DFT results

formula  space group  case  method  remark  result
WMoSi4  Imma  (110) surface, 5.9 Å film  DFT-PBEsol  -  E_surf 2.75 J m⁻²
Sc2Te3  R-3m  sheet, 3 layers  PBE+D3(BJ)  -  cleaving energy 0.44 J m⁻²
orthorhombic Hf2TaNb2N5  Imm2  -  DFT (LDA)  doubtful: it includes the strain energy of another functional's geometry  formation energy -1.95 eV atom⁻¹
full-Heusler MnCo2Ge  -  neutral vacancy on the cobalt sublattice, 32-atom cell, from the pure elements  PET-OMat-S (machine-learned potential)  -  E_form 0.80 eV